DFT results

KLuTe2 [P6_3/mmc] by CAM-B3LYP+SOC => volume 35.2 Å³ per atom